Calculated properties

tetragonal ordered CdSe0.5S0.5 in P-4m2, No. 115, m/n superlattice, m = 1, n = 1 | PBE0 | calculated energy band gap: 2.39 eV
orthorhombic La2SeO5 in Aem2, No. 39, under 8 GPa pressure | TPSSh | calculated Eg (direct): 4.001 eV
trigonal ordered Sn0.25Si0.75 in P3m1, No. 156, -3% [0001] uniaxial strain | DFT-PBEsol | frequency of the lowest Γ-point optical mode (negative values denote imaginary frequencies): 50.73 1/cm | average lattice thermal conductivity at room temperature: 38.30 W/mK | in-plane (⊥ c) lattice thermal conductivity at room temperature: 46.30 W/mK | c-axis lattice thermal conductivity at room temperature: 22.30 W/mK | average lattice thermal conductivity of the isotopically pure crystal at room temperature: 42.28 W/mK
tetragonal LaPdSi in I4_1md, No. 109, [110] axis strained by +2.25%, remaining dimensions unchanged | DFT-r2SCAN | calculated energy band gap: 0.00 eV
MoFe2ScN in P4/mmm | DFT-r2SCAN | N(E) within ~0.4 eV of EF: 0.594 states/eV per atom | largest atomic spin magnetic moment: 2.358 Bohr magnetons
orthorhombic MgScCu2 in Immm, No. 71 | HSE12s | N(E) within ~0.4 eV of EF: 0.560 states/eV per atom
double perovskite Ba2LuBiO6 | DFT (LDA) | calculated energy band gap: 2.08 eV
rhombohedral Ta2W3Ge in R-3m, No. 166 | DFT-HSE06 | formation enthalpy: -0.09 eV/atom